First-principles data

compound & space group & case & theory & remark & surface energy [J/m2] \\
\hline
Tl2WCl4Br2 & C2/m & (110) surface, 11.4 Å film & HSEsol & doubtful: it includes the strain energy of another functional's geometry & 0.0 \\
MgYCuP2 & P3m1, No. 156 & (11-20) face, 12.0 Å film & DFT (PBEsol) & - & 1.1 \\
BaCuGa3 & I4mm, No. 107 & (100) face, 6.6 Å film & hybrid DFT (HSE06) & doubtful: it includes the strain energy of another functional's geometry & 0.8 \\
Ca2Ir2In & P4/mbm, No. 127 & (100) face, 6.9 Å film & hybrid DFT (HSE06) & doubtful: it includes the strain energy of another functional's geometry & 1.1 \\
Mg3Sc3Pd2Au & P-62m, No. 189 & (10-10) face, 12.4 Å film & r2SCAN+SOC & doubtful: it includes the strain energy of another functional's geometry & 1.3 \\
CsRbAuCl & R3m, No. 160 & (11-20) face, 14.4 Å film & hybrid DFT (HSE06) & - & 0.2 \\
Sn3SeTe2 & P-3m1, No. 164 & (11-20) face, 6.5 Å film & MACE-MPA-0 (machine-learned potential) & - & 0.4 \\
BeZnS2 & Pmc21 & (010) surface, 18.8 Å film & DFT (PBEsol) & - & 0.6 \\